Simulation summary

According to r²SCAN+rVV10, Hf2AgNi3Al2 (space group #115) has an E_f of -0.46 eV per atom.

According to DFT (PBEsol), Ga3As2Sb (space group #31) has an E_f of -0.23 eV per atom.

At the vdW-DF-C09 level, VCrSe2 (space group #115) (remark: doubtful: it includes the strain energy of another functional's geometry) shows an E_f of -0.43 eV per atom.

According to DFT (PBEsol), ordered NbAs0.75P0.25 (space group #5) has an E_f of -0.83 eV per atom.

At the MS-PBEl level, Ba2SnOS3 (space group #71) shows an E_f of -1.63 eV per atom.

According to WC, HgInAlTe4 (space group #82) (remark: doubtful: it includes the strain energy of another functional's geometry) has an E_f of -0.30 eV per atom.

According to r²SCAN+D3(BJ)-ATM, Cs2Na3LiF6 (space group #5) has an E_f of -2.95 eV per atom.

According to revTPSS, PdNiBr6 (space group R-3) (remark: not the ground state; doubtful: it includes the strain energy of another functional's geometry) has an E_f of -0.26 eV per atom.

According to WC, Zr4NiGa (space group #97) (remark: doubtful: it includes the strain energy of another functional's geometry) has an E_f of -0.39 eV per atom.

At the HSE06 hybrid DFT level, K2NaNbSe4 (space group #121) shows an E_f of -1.18 eV per atom.

At the SevenNet-l3i5 (machine-learned potential) level, SrAgZnSi2 (space group #119) shows an E_f of -0.32 eV per atom.

At the DFT (PBEsol) level, AlGaTe5 (space group #82) shows an E_f of -0.25 eV per atom.

At the MACE-MPA-0 (machine-learned potential) level, Mg2HgSeTe2 (space group #8) shows an E_f of -0.74 eV per atom.

According to DFT (PBEsol), SnCd3S2Se2 (space group #160) has an E_f of -0.50 eV per atom.

At the r²SCAN+rVV10 level, CaScAg2Pb2 (space group #164) shows an E_f of -0.38 eV per atom.

According to PET-OMat-S (machine-learned potential), Pd2CuAu (space group #123) has an E_f of -0.11 eV per atom.